DFT results

crystal  space group  system  functional  result
Sn2GaBa  P21/m, #11  119Sn Mössbauer spectroscopy  r2SCAN  average Mössbauer isomer shift (IS) referenced to CaSnO3 or SnO2 2.26 mm/s
VSiTe  P4/nmm  -  HSE06  calculated VBM–CBM gap 0.0 eV
PdRh2CaC  P4/mmm, #123  -  r2SCAN  L* (CIELAB colour) 78; CIE a* 0.00; b* coordinate in CIELAB colour space 7; colour coordinate C* (CIELAB) 7
Rh7Yb4Sb6  Im-3m, #229  -  r2SCAN  electric field gradient Vzz at Sb 7.84 ×10²¹ V/m²; antimony electric field gradient (EFG) asymmetry parameter 0.00; absolute value of the nuclear quadrupole coupling constant of antimony 103 MHz; frequency of the uppermost Sb NQR line 30.9 MHz
Zn4Y3Si4  Immm, #71  -  r2SCAN  L* (CIELAB colour) 76; CIE a* 2; b* coordinate in CIELAB colour space 2; colour coordinate C* (CIELAB) 3
WK6P4  P63mc, #186  -  r²SCAN+rVV10 shifted to the HSE06 gap  ordinary refractive index at 589 nm 3.17; refractive index nc at 589 nm 2.98
InAu3Sb  Cmcm, #63  -  r2SCAN  E_form -0.1 eV atom⁻¹
O3-CrNaO2  -  -  r²SCAN+U  electron effective mass 1.80 mₑ
CoCuK2Cl6  P-1, #2  -  r²SCAN+U  ΔE to next VB (same spin) 0.01 eV
AgCuPuS3  P-1  -  r2SCAN  occupied Pu 5f band center relative to the Fermi level -1.54 eV; S 3p electron count per atom (filled states) 4.6; occupied S 3p band center relative to the Fermi level -3.35 eV
RhCoLa2Ge4  Amm2, #38  -  r2SCAN  shear modulus G 47.6 GPa; elastic modulus 123 GPa; transverse contraction ratio 0.29; theoretical density 7.58 g cm⁻³; bulk modulus of elasticity 95.8 GPa; universal elastic anisotropy (AU) 0.18
CaGaAs  Cmcm  -  r2SCAN  N(EF) 0.041 per eV per atom
CuRaSi2O6  I4/mmm, #139  -  r2SCAN  modulus of the Cu atomic spin moment with SO coupling 0.67 μ_B
SrSb2B4O12  C2/c  -  r2SCAN  minimum B–O interatomic distance 1.35 Å; minimum Sb–O interatomic distance 1.95 Å; minimum Sr–O interatomic distance 2.70 Å
CrPSe3S  C2/m  -  r²SCAN+rVV10  b-axis hole effective mass 0.61 mₑ; mh* (⊥ bc plane) 1.1 mₑ; effective mass of holes in the c direction 30 mₑ
Bi12Rh4Sr  Im-3, #204  -  r²SCAN+rVV10  bare intraband plasma frequency ħω_p 2.36 eV; lowest plasmon energy 14.63 eV; quasi-static Q_LSPR (−ε1/ε2) at 633 nm 0.01; opaque-surface solar absorptance α_sol 40 %; T_lum (film thickness 10 nm) 15 %; average interband ε₂ between 800 and 2500 nm 38